Calculated properties

TiSiC2 (space group Pmm2) was studied in PET-MAD-S 1.6 (machine-learned potential) (remark: doubtful: it includes the strain energy of another functional's geometry), where its E_f equals 0.3 eV atom⁻¹.
Within EAM (force field), Zr2Ti2CoPt (space group C2/m) (-2% biaxial strain in the (100) plane) is found to have a strain energy per atom of 7.423 meV/atom and an avg. in-plane stress (+ = tension) of -3.469 GPa.
Within DFT-PBE, WSe3 (space group Pm-3m) is found to have a density of states N(E) averaged over approximately EF ± 0.2 eV of 0.719 states/eV per atom, an average Fermi velocity of 5.646 10⁵ m/s, a shear modulus (VRH average) of 30.09 GPa, an E_Hill of 79.84 GPa, a single-crystal elastic constant C11 of 169.8 GPa and a single-crystal elastic constant C12 of 30.18 GPa.
Ti2Si3C5 (space group P3m1) (2 GPa) was studied in DFT (r2SCAN), where its mean atomic volume equals 11 Å³/atom.
Within DFT-PBEsol, BaZrO3 (space group I4/mcm) (uniaxially strained by -1% along [001]) is found to have a strain energy per atom of 1.320 meV/atom and a uniaxial stress (+ tensile, − compressive) of -2.839 GPa.
MnZn (space group Pm-3m) was studied in PW91 (remark: not the ground state), where its net magnetic moment μ equals 0.0 μB/atom.
Within DFT-PBE, Y3Ni2Al7 (space group R-3m) is found to have a mean atomic volume of 18 Å³/atom.
Al2NAs (space group R3m) was studied in DFT (LDA), where its density of states N(E) averaged over approximately EF ± 0.2 eV equals 0.183 states/eV per atom and its average Fermi velocity equals 4.960 10⁵ m/s.